First-principles data

1. Mo3S4 (R-3), +4.5% shear strain between [11-20] and [0001]: DFT (r2SCAN) mean distance to the nearest neighbour 2.417 Å, shortest distance from S to its first shell of neighbours 2.401 Å, longest distance from S to its first shell of neighbours 2.462 Å
2. BiP$_3$Sc$_4$ (Pm$\bar{3}$m, #221), constrained to the Y$_4$P$_3$Bi lattice: DFT (r2SCAN) mean distance to the nearest neighbour 2.929 Å, mean distance from the Sc site to its 6 nearest neighbours 2.929 Å
3. monoclinic BaBiO$_3$ (C2/m, #12), +4.5% uniaxial deformation along [001], cell otherwise fixed: DFT (r2SCAN) mean distance to the nearest neighbour 2.300 Å, shortest distance from Bi to its first shell of neighbours 2.141 Å, longest distance from Bi to its first shell of neighbours 2.359 Å
4. Pu4As3P (Pm-3m), +1.5% biaxial strain in the (001) plane, other dimensions held: DFT-PBEsol mean distance to the nearest neighbour 2.859 Å, shortest distance from As to its first shell of neighbours 2.859 Å, longest distance from As to its first shell of neighbours 2.902 Å
5. FePd$_4$Zn (P4/mmm, #123), +1.2% [110]/[001] shear strain: DFT-PBEsol (remark: not the ground state) mean distance to the nearest neighbour 2.573 Å, shortest distance from Fe to its first shell of neighbours 2.565 Å, longest distance from Fe to its first shell of neighbours 2.797 Å
6. cubic O$_3$SrV, +1.5% uniaxial deformation along [110], cell otherwise fixed: DFT-PBEsol mean distance to the nearest neighbour 2.072 Å, shortest distance from O to its first shell of neighbours 1.908 Å, longest distance from O to its first shell of neighbours 1.922 Å
7. Mo3Ru3AgAl (Pmm2), shear strain of +3% between the [010] and [001] directions: DFT (r2SCAN) mean distance to the nearest neighbour 2.457 Å, shortest distance from Al to its first shell of neighbours 2.612 Å, longest distance from Al to its first shell of neighbours 2.840 Å
8. CNNaO (Cmcm, #63), constrained to the AgNCO lattice: r2SCAN+rVV10 mean distance to the nearest neighbour 1.526 Å, mean distance from the Na site to its 2 nearest neighbours 2.490 Å
9. AlGaNa$_2$SSe$_3$ (P1, #1), constrained to the Cu$_2$AlGaSSe$_3$ lattice: hybrid DFT (HSE06) mean distance to the nearest neighbour 2.358 Å, mean distance from the Na site to its 4 nearest neighbours 2.698 Å
10. AgBiSn (Fddd, #70), constrained to the AuSnBi lattice: DFT-PBEsol mean distance to the nearest neighbour 2.954 Å, mean distance from the Ag site to its 10 nearest neighbours 3.016 Å
11. beta-O, at 1.5 GPa: HSE06+D3 mean distance to the nearest neighbour 1.209 Å, shortest distance from O to its first shell of neighbours 1.209 Å, longest distance from O to its first shell of neighbours 1.209 Å
12. Au$_2$Ca$_3$Mg$_2$P$_4$ (P$\bar{3}$m1, #164), +2.4% [0001]/[1$\bar{1}$00] shear strain: DFT (r2SCAN) mean distance to the nearest neighbour 2.650 Å, shortest distance from P to its first shell of neighbours 2.449 Å, longest distance from P to its first shell of neighbours 3.050 Å
13. SnMg2F6 (P-62m), +1% uniaxial strain along [0001], other dimensions held: DFT-PBEsol mean distance to the nearest neighbour 2.058 Å, shortest distance from Sn to its first shell of neighbours 2.450 Å, longest distance from Sn to its first shell of neighbours 2.450 Å
14. B$_6$NP$_5$ (Pmm2, #25), +3% biaxial strain in (001), no Poisson relaxation: hybrid DFT (HSE06) mean distance to the nearest neighbour 1.862 Å, shortest distance from B to its first shell of neighbours 1.618 Å, longest distance from B to its first shell of neighbours 2.005 Å
15. Hf2Pt2Co2ZnGa (P-4m2), +2.25% uniaxial strain along [110], other dimensions held: DFT-PBEsol mean distance to the nearest neighbour 2.693 Å, shortest distance from Hf to its first shell of neighbours 2.690 Å, longest distance from Hf to its first shell of neighbours 2.702 Å
16. B$_3$Fe$_2$Ni (R32, #155), constrained to the Fe$_2$RuB$_3$ lattice: DFT (r2SCAN) mean distance to the nearest neighbour 2.070 Å, mean distance from the Ni site to its 6 nearest neighbours 2.101 Å
17. CuFePt (Imm2, #44), spin spiral, turn angle 120°: DFT-PBEsol mean distance to the nearest neighbour 2.593 Å
18. Cu$_4$GeHg$_2$Se$_8$Sn (Amm2, #38), +2.25% [010]/[100] shear strain: DFT (r2SCAN) mean distance to the nearest neighbour 2.457 Å, longest distance from Se to its first shell of neighbours 2.709 Å
19. AgCa$_4$N$_2$Ti (Amm2, #38), constrained to the Ca$_4$AgSnN$_2$ lattice: DFT (r2SCAN) mean distance to the nearest neighbour 2.468 Å, mean distance from the Ti site to its 2 nearest neighbours 2.726 Å
20. BRh$_3$Ta (Pm$\bar{3}$m, #221), constrained to the HfRh$_3$B lattice: DFT (r2SCAN) mean distance to the nearest neighbour 2.217 Å, mean distance from the Ta site to its 12 nearest neighbours 2.896 Å
21. CaAg6Sn2 (P4/mmm), on the lattice of SrAg6Sn2: DFT-PBEsol mean distance to the nearest neighbour 2.849 Å, mean distance from the Ca site to its 16 nearest neighbours 3.614 Å
22. PtS$_6$Se$_2$W$_3$ (P3m1, #156), constrained to the Zr$_3$PtS$_6$Se$_2$ lattice: r2SCAN+rVV10 mean distance to the nearest neighbour 2.497 Å, mean distance from the W site to its 6 nearest neighbours 2.519 Å
23. Bi$_2$CoHf$_3$Zr$_3$ (P$\bar{6}$2m, #189), +1% biaxial strain in (0001), no Poisson relaxation: DFT (r2SCAN) mean distance to the nearest neighbour 2.840 Å, shortest distance from Bi to its first shell of neighbours 3.047 Å, longest distance from Bi to its first shell of neighbours 3.127 Å
24. CoO$_2$Pd delafossite, +3% [1$\bar{1}$00]/[0001] shear strain: DFT (r2SCAN) mean distance to the nearest neighbour 1.918 Å, shortest distance from Co to its first shell of neighbours 1.890 Å, longest distance from Co to its first shell of neighbours 1.897 Å
25. CoRu$_3$Sc$_2$ (R$\bar{3}$m, #166), +2% uniaxial deformation along [0001], cell otherwise fixed: DFT-PBEsol mean distance to the nearest neighbour 2.681 Å, shortest distance from Sc to its first shell of neighbours 2.971 Å, longest distance from Sc to its first shell of neighbours 3.111 Å
26. AsIn$_2$Sb (P$\bar{4}$m2, #115), +1% uniaxial deformation along [110], cell otherwise fixed: DFT (r2SCAN) mean distance to the nearest neighbour 2.739 Å, shortest distance from Sb to its first shell of neighbours 2.819 Å, longest distance from Sb to its first shell of neighbours 2.821 Å
27. CuTe$_2$Tl (I$\bar{4}$2d, #122), +2.25% [100]/[001] shear strain: DFT (r2SCAN) mean distance to the nearest neighbour 2.656 Å, shortest distance from Te to its first shell of neighbours 2.571 Å, longest distance from Te to its first shell of neighbours 2.581 Å
28. C$_6$Si$_5$Sn (R3, #146), -3% uniaxial deformation along [0001], cell otherwise fixed: DFT (r2SCAN) mean distance to the nearest neighbour 1.882 Å, shortest distance from Si to its first shell of neighbours 1.847 Å, longest distance from Si to its first shell of neighbours 1.948 Å
29. CoNiZnO4 (Imma), on the lattice of CoPdZnO4: DFT-PBEsol mean distance to the nearest neighbour 1.945 Å, mean distance from the Ni site to its 6 nearest neighbours 2.014 Å
30. Cd$_3$Hg$_3$Se$_5$Te (C2/m, #12), constrained to the Zn$_3$Hg$_3$Se$_5$Te lattice: DFT (r2SCAN) mean distance to the nearest neighbour 2.772 Å, mean distance from the Cd site to its 6 nearest neighbours 2.846 Å
31. CoSn (P2$_1$/c, #14), constrained to the IrSn lattice: DFT-PBEsol mean distance to the nearest neighbour 2.634 Å, mean distance from the Co site to its 13 nearest neighbours 2.974 Å
32. S$_3$Se$_2$Zn$_5$ (R3m, #160), -2.25% uniaxial deformation along [0001], cell otherwise fixed: DFT (r2SCAN) mean distance to the nearest neighbour 2.340 Å, shortest distance from Se to its first shell of neighbours 2.398 Å, longest distance from Se to its first shell of neighbours 2.428 Å